Calculated properties

r²SCAN run on CuZr2N3 (R-3m) finished: density = 6.03 g/cm³, energy above competing phases = 36 meV/atom, cohesive energy = 6.31 eV/atom
r²SCAN run on CsK4GeO3(NH)(NH2) (P1) finished: energy of formation = -1.03 eV/atom